{"formula": "CsK2Bi", "sg": "Fm-3m", "xc": "DFT (r2SCAN)", "D_calc [g/cm3]": 4.106, "average nearest-neighbour interatomic distance [Å]": 3.807, "a [Å]": 8.792, "avg. NN distance at the Bi site (8 neighbors) [Å]": 3.807}
{"formula": "AgLi", "sg": "I41/amd", "xc": "DFT (PBEsol)", "remark": "doubtful", "average nearest-neighbour interatomic distance [Å]": 2.767}
{"formula": "TiNi2Sn", "sg": "Fm-3m", "case": "pressure: 8 GPa", "xc": "DFT (r2SCAN)", "density of states within about 0.2 eV of the Fermi energy [states/eV per atom]": 0.585, "mean Fermi velocity ⟨v_F⟩ [10⁵ m/s]": 3.431}
{"formula": "BAlP2", "sg": "P3m1", "xc": "HSE06@PBE", "computed energy gap [eV]": 1.12}